Task: estimate the r2SCAN ΔSCF on r2SCAN+rVV10 geometries result for a surface Ti atom (bonded to 5 N, and to F of the adsorbate; level with the adsorbate-free surface's top heavy atom; Ti-N 2.08 to 2.18 Å, Ti-adsorbate F 2.07 Å; one of 2 alike) beside intact adsorbed WF6 on bare TiN(100) (coverage 0.86 per nm²) (remark: its lab check passed, but had no case like this; its calibration, in a metal, may not carry over).
Answer: E_B(Ti 2p3/2) (E_F = 0, calibrated to one experimental line) 454.85 eV

Task: estimate the PBEsol ΔSCF on r2SCAN+rVV10 geometries result for a surface Ti atom (bonded to H and 8 Si, and to C of the adsorbate; 0.1 Å above the adsorbate-free surface's top heavy atom) beside intact adsorbed GaMe3 on bare C54-TiSi2(001) (coverage 0.64 per nm²) (remark: its lab check passed, but had no case like this; the thin slab distorts; the surface is metastable, as it has a lower form; its calibration, in a metal, may not carry over; at best metastable, as a reacted form is lower).
Answer: E_B(Ti 2p3/2) (E_F = 0, calibrated to one experimental line) 453.98 eV

Q: What does PBEsol ΔSCF on r2SCAN+rVV10 geometries give for a surface Ti atom (bonded to F and 5 O; 1.8 Å below the surface's top heavy atom; one of 6 alike) of fluorinated rutile TiO2(110) surface (5.2 terminal F/nm², 5.2 bridging F/nm²) (remark: its lab check passed, but had no case like this; one of several forms of this termination; the surface is metastable, as it has a lower form; its calibration, in a metal, may not carry over; less sure for a transition metal in a compound)?
A: The Ti 2p3/2 BE (vs. E_vac, one-point calibration to experiment) is 464.83 eV.

Task: estimate the LAK ΔSCF on r2SCAN geometries result for a Ti atom (bonded to 5 N at 2.00 to 2.14 Å and 1 H at 2.22 Å; bonded to the added H; in the electrode's outer plane against the amorphous HfO2) at H on O's site (2.1 Å into the amorphous HfO2 from the electrode's outer plane) in a stack of amorphous HfO2 and amorphous SiO2 between TiN(001) electrodes with 1.7 more O per nm² (remark: atoms' shifts narrowly missed their lab check; one small model of the interface).
Answer: E_B(Ti 2p3/2) relative to E_F, calibrated to one measured peak 455.06 eV and Ti 2p binding energy shift with respect to the average peak position within the electrode without the defect 0.05 eV

Task: estimate the HSE06 ΔSCF on r2SCAN+rVV10 geometries result for a Ti atom (bonded to 4 O) of gaseous tetramethoxotitanium (Ti(OMe)4) (isolated molecule) (remark: its calibration, in a metal, may not carry over; less sure for a transition metal in a compound).
Answer: Ti 2p3/2 BE (vs. E_vac, one-point calibration to experiment) 462.83 eV

Q: What does LAK ΔSCF on r2SCAN geometries give for a Ti atom (bonded to 1 O at 1.78 Å and 5 N at 2.08 to 2.38 Å; bonded to the added O; 0.3 Å outside the electrode's outer plane) at interstitial O (2.0 Å into the amorphous SiO2 from the electrode's outer plane) in a stack of TiN(001)/amorphous SiO2/TiN(001) with an excess of 1.7 O atoms nm⁻² (remark: atoms' shifts narrowly missed their lab check; one small model of the interface)?
A: The E_B(Ti 2p3/2) relative to E_F, calibrated to one measured peak is 455.96 eV and the Ti 2p binding energy shift with respect to the average peak position within the electrode without the defect is 0.99 eV.

Task: estimate the r2SCAN ΔSCF on r2SCAN+rVV10 geometries result for a surface Ti atom (bonded to 5 C; 0.1 Å below the surface's top heavy atom; one of 13 alike) of bare TiC(100) (remark: its lab check passed, but had no case like this; its calibration, in a metal, may not carry over).
Answer: E_B(Ti 2p3/2) (E_F = 0, calibrated to one experimental line) 454.16 eV

Task: estimate the LAK ΔSCF on r2SCAN geometries result for a Ti atom (bonded to 3 N at 2.04 to 2.06 Å and 3 O at 2.13 to 2.34 Å; in the electrode's outer plane) in a stack of TiN(111)/amorphous HfO2/TiN(111) with an excess of 5.2 O atoms nm⁻² (remark: atoms' shifts narrowly missed their lab check; one small model of the interface; the stack has a lower, rebuilt form).
Answer: E_B(Ti 2p3/2) relative to E_F, calibrated to one measured peak 454.90 eV and relative Ti 2p binding energy (mean line inside the electrode set to zero) -0.18 eV

Task: estimate the PBEsol ΔSCF on r2SCAN geometries result for a Ti atom (bonded to 1 O at 1.93 Å and 5 N at 2.06 to 2.24 Å; in the electrode's outer plane) in a stack of monoclinic ZrO2(010) between TiN(001) electrodes with 5.5 more O per nm² (remark: atoms' shifts narrowly missed their lab check; one small model of the interface).
Answer: E_B(Ti 2p3/2) relative to E_F, calibrated to one measured peak 456.25 eV, relative Ti 2p binding energy (mean line inside the electrode set to zero) 0.76 eV, initial-state Ti 2p binding-energy shift with respect to the average line position in the electrode interior 0.67 eV and final-state component of the Ti 2p CLS (vs. mean line in the electrode interior) 0.09 eV

Task: estimate the PBEsol ΔSCF on r2SCAN+rVV10 geometries result for a Ti atom (bonded to 2 Cl and 10 C) of gaseous dichlorobis(cyclopentadienyl)titanium (TiCp2Cl2) (isolated molecule) (remark: its calibration, in a metal, may not carry over; less sure for a transition metal in a compound).
Answer: Ti 2p3/2 BE (vs. E_vac, one-point calibration to experiment) 462.24 eV

Task: estimate the r2SCAN ΔSCF result for a Ti atom (bonded to 3 N at 2.08 to 2.12 Å, 1 H at 2.14 Å and 3 O at 2.20 to 2.44 Å; bonded to the added H; in the electrode's outer plane that the polarization points away from) at interstitial H (2.2 Å into the orthorhombic Hf0.5Zr0.5O2 from the electrode's outer plane that the polarization points away from) in a stack of TiN(111)–orthorhombic Hf0.5Zr0.5O2–TiN(111) sandwich structure with its oxygen content raised by 5.6 atoms/nm² (remark: atoms' shifts narrowly missed their lab check; one small model of the interface; the oxide has a head-to-head domain wall).
Answer: E_B(Ti 2p3/2) relative to E_F, calibrated to one measured peak 455.14 eV and Ti 2p binding energy shift with respect to the average peak position within the electrode without the defect -0.01 eV

Q: What does PBEsol ΔSCF on r2SCAN geometries give for the mean line of the regular Ti atoms inside the electrode in a stack of TiN(001)/amorphous Al2O3/TiN(001) with an excess of 5.2 O atoms nm⁻² (remark: one small model of the interface; the stack has a lower, rebuilt form)?
A: The E_B(Ti 2p3/2) relative to E_F, calibrated to one measured peak is 455.49 eV.

Q: What does PBEsol ΔSCF on r2SCAN+rVV10 geometries give for a Ti atom (bonded to 4 Br, and to 4 Ru of the surface) of intact adsorbed TiBr4 on pristine ruthenium (0001) substrate (coverage 0.99 per nm²) (remark: its lab check passed, but had no case like this; partly dissociated, with a bond stretched by over 18%; its calibration, in a metal, may not carry over; less sure for a transition metal in a compound)?
A: The E_B(Ti 2p3/2) (E_F = 0, calibrated to one experimental line) is 454.39 eV.